Calculated properties

## Dy1 Se2 Tl1 (#166), 600 K
r²SCAN+rVV10 results
phonon frequency below which 50% of the heat is carried for a grain size of 100 nm: 52 cm^-1
phonon frequency below which 90% of the heat is carried for a grain size of 100 nm: 146 cm^-1

## CsSrCl3 (P4/mbm), electrons
HSE06+SOC results
(S²σ/τ)_max at T = 300 K: 2.7 ×10¹⁰ W/(m K² s)
(S²σ/τ)_max at T = 600 K: 7.3 ×10¹⁰ W/(m K² s)
(S²σ/τ)_max at T = 900 K: 14 ×10¹⁰ W/(m K² s)

## Mg3 O8 V2 (#166)
DFT-r2SCAN results
thermal pressure coefficient along the a axis at 300 K: 3.5 MPa/K
b-axis thermal pressure coefficient at 300 K: 3.5 MPa/K
thermal pressure slope ∂P$_{th}$/∂T along c at 300 K: 2.4 MPa/K

## Cr1 Mn3 S6 (#148), 300 K
DFT-r2SCAN results
remark: metallic, and in good metals electrons carry most of the heat; the lattice part leaves out scattering by electrons, so may be too high
grain-interior phonon thermal conductivity parallel to a at 100 nm grain size: 2.0 W m-1 K-1
lattice thermal conductivity along the b axis within a single 100 nm grain: 2.0 W m-1 K-1
κ$_L$ ∥ c (within one 100 nm grain): 1.7 W m-1 K-1

## Ca3 O8 Ta2 (#88)
DFT-r2SCAN results
E above hull: 25 meV per atom
cohesive energy (E$_{coh}$): 6.76 eV/atom
crystal density: 5.93 g/cm³
formation energy per atom including spin-orbit coupling: -3.309 eV/atom

## Bi2 F8 Sr1 (#12), holes
r²SCAN+SOC results
Seebeck coefficient S at T = 300 K and doping concentration 1e+18 cm⁻³: 637 μV/K
Seebeck coefficient S at T = 300 K and doping concentration 1e+19 cm⁻³: 439 μV/K
Seebeck coefficient S at T = 300 K and doping concentration 1e+20 cm⁻³: 246 μV/K
Seebeck coefficient S at T = 300 K and doping concentration 1e+21 cm⁻³: 84 μV/K

## Ba2 Ga1 O1 Sb1 (#11), conduction-band electrons
HSE06+SOC results
Seebeck coefficient S at T = 300 K and doping concentration 1e+18 cm⁻³: -334 μV/K
Seebeck coefficient S at T = 300 K and doping concentration 1e+19 cm⁻³: -155 μV/K
Seebeck coefficient S at T = 300 K and doping concentration 1e+20 cm⁻³: -54 μV/K

## Ca1 In1 (#221)
DFT-r2SCAN results
calcium phonon band centre: 154 cm^-1
indium phonon band centre: 74 cm^-1

## Al3 Au1 La1 (#107)
PBEsol+SOC results
relative increase in electrical resistivity with temperature at 300 K: 0.37 % per K
electrical resistivity at 77 K: 2.4 μΩ cm
resistivity of a 8 nm nanowire along the most favorable of the three axes at 300 K: 39 μΩ cm
current-weighted electron mean free path at 300 K: 16 nm
Drude relaxation time at 300 K: 21 fs
electronic part of the thermal conductivity at 300 K derived from the electrical resistivity via the W–F law: 49 W m-1 K-1

## half-Heusler HoNiSb
DFT-HSE06 results
relaxation-time-normalized electrical conductivity of the undoped crystal at 300 K: 0.0012 ×10¹⁸ per Ω m s
relaxation-time-normalized electrical conductivity of the undoped crystal at 600 K: 0.21 ×10¹⁸ per Ω m s
relaxation-time-normalized electrical conductivity of the undoped crystal at 900 K: 1.5 ×10¹⁸ per Ω m s

## La2 Ni1 O6 Ti1 (#14)
r²SCAN+U results
slope of ω(P) for the highest-energy phonon: 6.3 cm-1/GPa
mode Grüneisen parameter γ(ω$_{max}$): 1.49
smallest Gruneisen parameter of phonon modes at 50 cm-1 and above: -1.7
bulk modulus of elasticity: 167 GPa

## Li1 S3 Sb1 Sr1 (#14), 300 K
DFT-r2SCAN results
ω at 50% κ$_{ph}$ accumulation: 37 cm^-1
ω at 90% κ$_{ph}$ accumulation: 87 cm^-1